With r2SCAN meta-GGA, we obtain for FeCo2B(120) surface (space group Pnma) a surface energy of 2.82 J/m^2.
Calculations on the (100) surface of LiSrBi (space group Pnma) with r2SCAN meta-GGA yield a surface energy of 0.67 J/m^2.
With r2SCAN meta-GGA, we obtain for the (123) surface of Pd6Ag5Ga (space group Immm) a surface energy of 1.24 J/m^2.
With r2SCAN meta-GGA, we obtain for TiCu3(012) surface (space group Pmmn) a surface energy of 2.07 J/m^2.
With r2SCAN meta-GGA, we obtain for Sr2Mg12Pt7(12-31) surface (space group P-6) a surface energy of 0.98 J/m^2.
Calculations on CaCu5-type YCu5(20-21) surface with r2SCAN meta-GGA yield a surface energy of 1.57 J/m^2.
Calculations on Y2PdZn16(0001) surface (space group R3m) with r2SCAN meta-GGA yield a surface energy of 1.17 J/m^2.
Calculations on the (211) surface of ScIrCu (space group Imma) with r2SCAN meta-GGA yield a surface energy of 1.82 J/m^2.
Calculations on YGaN2(320) surface (space group Pna21) with r2SCAN meta-GGA yield a surface energy of 1.39 J/m^2.
With DFT (PBEsol), we obtain for the (001) surface of Bi11CrF36 (space group C2) a surface energy of 0.23 J/m^2.
With r2SCAN meta-GGA, we obtain for ZrPdGa2(102) surface (space group Pnma) a surface energy of 1.68 J/m^2.
With r2SCAN+rVV10, we obtain for Dy3Sb2Te(105) surface (space group Immm) a surface energy of 0.87 J/m^2.
With r2SCAN+rVV10, we obtain for Hf9Re4O3(11-20) surface (space group P63/mmc) a surface energy of 2.48 J/m^2.
With r2SCAN+rVV10, we obtain for Hg7AuIn32Se24(011) surface (space group P1) (remark: perhaps lowered by a distortion) a surface energy of 0.48 J/m^2.
With vdW-DF3-opt2, we obtain for the (01-13) surface of hexagonal Sb2Te (space group P-3m1) a surface energy of 0.45 J/m^2.
With r2SCAN+rVV10, we obtain for K2HfSe3(311) surface (space group Cmc21) a surface energy of 0.36 J/m^2.